1. C3H4KN3OS3 (P-1): r²SCAN+rVV10 band-gap shift per unit pressure -100 meV/GPa, calculated hydrostatic deformation potential of the gap (dE_g/dlnV) 1.66 eV, calculated volume deformation potential of the minimum direct band gap 1.66 eV, hydrostatic bulk modulus 16.6 GPa
2. C4H6N6O5 (P21): r²SCAN+rVV10 carbon 2p occupation number per atom 2.4, VBM-referenced center of mass of the occupied C 2p partial DOS -5.63 eV, hydrogen 1s occupation number per atom 0.6, VBM-referenced center of mass of the occupied H 1s partial DOS -5.46 eV, oxygen 2p occupation number per atom 4.4, VBM-referenced center of mass of the occupied O 2p partial DOS -3.25 eV